First-principles data

Calculations on amorphous 61.4HfO2·20.5Al2O3·18.1TiO2 with r2SCAN (remark: a learned potential made the glass) yield a static dielectric constant of 17.6.
Calculations on amorphous 71ZnO·15GeO2·14WO3 with r2SCAN (remark: a learned potential made the glass) yield a static dielectric constant of 12.4.
With r2SCAN, we obtain for amorphous Hf90Al5La5 oxynitride with 50% N (remark: a learned potential made the glass) a static dielectric constant of 24.0.
With r2SCAN, we obtain for a-Ge30Te45Se25 (remark: a learned potential made the glass) a static dielectric constant of 18.2.
Calculations on a-Si15Sb21Te64 with r2SCAN (remark: a learned potential made the glass) yield a static dielectric constant of 26.3.
Calculations on a-Si17C29O10H44 (2.329 g/cm3) with r2SCAN (remark: a learned potential made the glass) yield a static dielectric constant of 5.64.
Calculations on amorphous La60Ti40 oxide with r2SCAN (remark: a learned potential made the glass) yield a static dielectric constant of 24.7.
Calculations on amorphous 60TiO2·40PbO with r2SCAN (remark: a learned potential made the glass) yield a static dielectric constant of 28.5.